A (100) film of CaBi2F8 (about 8 Å thick (on the ordered crystal's own axes), with H for the outermost F) was studied in PBEsol, where its z_max − z_min of the atomic positions equals 8.142 angstrom and its nearest-neighbour distance from a substitution site to the rest of the slab equals 1.909 angstrom. tetragonal intermetallic Ir4Co in I4/m, No. 87 was studied in LDA, where its net magnetic moment μ equals 0.15 μB/atom. Within HSE06, the (001) surface of Ba5P4 in Cmce (8.3 Å film) is found to have an ionisation energy of 2.40 eV. Within BEEF-vdW, a neutral B interstitial in tetragonal intermetallic CaLa2Bi9 in P4/mmm, No. 123 (calculated in a cell of 24 atoms) is found to have an average DOS within approximately ±0.4 eV of the Fermi level of 0.518 states/eV per atom. The (010) facet of orthorhombic RbBa2TaO5 (rubidium barium tantalum oxide) in Immm, No. 71 (12.9-Å-thick slab) was studied in PBEsol, where its calculated E_gap equals 2.03 eV. tetragonal EuHCl (europium hydride chloride) in P4/nmm, No. 129 was studied in PET-OMat-S (machine-learned potential), where its Voigt–Reuss–Hill shear modulus equals 25.14 GPa, its VRH Young's modulus equals 61.78 GPa, its C11 equals 75.17 GPa, its C12 equals 21.47 GPa, its C13 equals 24.66 GPa and its C33 equals 52.92 GPa. Within AM05, Au2AgSn in P4/mmm is found to have an average DOS within approximately ±0.4 eV of the Fermi level of 0.300 states/eV per atom. Within optPBE-vdW, a neutral Nb vacancy defect in orthorhombic Nb2CN in Cmc2_1, No. 36 (32-atom host supercell, chemical potentials taken from the elemental phases) (remark: doubtful: it includes the strain energy of another functional's geometry) is found to have an E_f of 4.11 eV. Within HSE06, monoclinic Ba3Sr3SnPb2Ge3 in C2, No. 5 is found to have an average DOS within approximately ±0.4 eV of the Fermi level of 0.310 states/eV per atom. orthorhombic intermetallic TiNi2Cu in Pmmn, No. 59 was studied in r2SCAN, where its V/N equals 11.8 Å³/atom. Within WC, the (100) facet of monoclinic CsAsF4 (cesium tetrafluoroarsenate(III)) in C2, No. 5 (11.4-Å-thick slab) is found to have a surface energy per unit area of 0.13 J m-2. Within optB88-vdW, AgInSn in R3m is found to have an average DOS within approximately ±0.2 eV of the Fermi level of 0.444 states/eV per atom and a mean Fermi speed of 9.675 10⁵ m/s. Within mBEEF, an As atom occupying an Al lattice site in Cu2Sb-type manganese aluminum germanide in P4/nmm, No. 129 (1 out of 8) is found to have an average DOS within approximately ±0.4 eV of the Fermi level of 0.445 states/eV per atom, a spin polarisation in the vicinity of the Fermi level of 9.93 %, a total magnetic moment per cell of 21.61 μ_B and a maximum site-projected spin moment of 2.996 μ_B. a tetragonal intermetallic Ti5MnRh4(110) slab in P4/mmm, No. 123 (6.3-Å-thick slab) was studied in r2SCAN (remark: doubtful), where its average DOS within approximately ±0.2 eV of the Fermi level equals 0.642 states/eV per atom, its spin polarisation in the vicinity of the Fermi level equals -11.59 % and its maximum site-projected spin moment equals 3.858 μ_B. A neutral Pt vacancy defect in orthorhombic intermetallic Fe2Pt in Pnma, No. 62 (24-atom host supercell, Fe-rich regime) was studied in r²SCAN+rVV10 (remark: doubtful: it includes the strain energy of another functional's geometry), where its E_f equals 2.18 eV. Within r2SCAN, neutral interstitial Ga in tetragonal InGa2Al3P6 (indium gallium aluminum phosphide) in P-4m2, No. 115 (calculated in a cell of 24 atoms) is found to have a calculated ε(lowest unoccupied) − ε(highest occupied) of 0.000 eV. A W atom occupying a Zr lattice site (12-fold site) in monoclinic Zr3Cu4Si4 (zirconium copper silicide) in C2/m, No. 12 (1 out of 9) was studied in PBEsol, where its energy of substitution equals 2.64 eV. Within mBEEF, SrY4In5 in P4/mmm is found to have a calculated E_gap of 0.00 eV. Within HISS, a trigonal BaPtTeO6(11-20) slab in P312, No. 149 (5.3-Å-thick slab) (remark: doubtful: the cells may differ in a second way, such as a distortion that only some of them made, so their differences needn't come from the stated change) is found to have a calculated minimum direct energy gap of 2.407 eV. an orthorhombic intermetallic Ca7Pd2Au2(010) slab in Imm2, No. 44 (22.9-Å-thick slab) was studied in GAM (remark: doubtful: it includes the strain energy of another functional's geometry), where its surface energy per unit area equals 0.83 J m-2. A Se atom occupying a Br lattice site (site 2 of 2) in orthorhombic Cs5HBr4 in Fmmm, No. 69 (1 out of 12) was studied in WC (remark: doubtful: differences from other cells or methods may come from unequal k-meshes, smearings or other settings), where its maximum site-projected spin moment equals 0.248 μ_B. Within HSE06, a tetragonal intermetallic Mg3Sc4Hf(110) slab in P4/mmm, No. 123 (9.1-Å-thick slab) is found to have an average DOS within approximately ±0.2 eV of the Fermi level of 0.773 states/eV per atom. Within EAM (force field), tetragonal intermetallic Ag7Cu3 in P4/mmm, No. 123 is found to have a V/N of 15.5 Å³/atom. Within HSE06, a tetragonal intermetallic FePdNi(100) slab in I4mm, No. 107 (6.5-Å-thick slab) is found to have a net magnetic moment μ of 1.52 μB/atom.